Simulation summary

| Formula | System | Method | Remark | Isotropic ⁹¹Zr hyperfine coupling a [MHz] |
|---|---|---|---|---|
| monoclinic ZrO₂ | V_O-Ti_Zr, charge +1, spin 1/2, on the O site with 3 Zr at a mean 2.09 Å, about C1 symmetry, nucleus: Zr with 7 O at 2.07 to 2.31 Å, 3.34 Å from the atom with the most spin | PBEsol on HSE06 geometries | hardly checked against measurements for such a metal; the isotropic part is numerically unsure by about 3 MHz; the isotropic part lacks core polarization | -8.91 |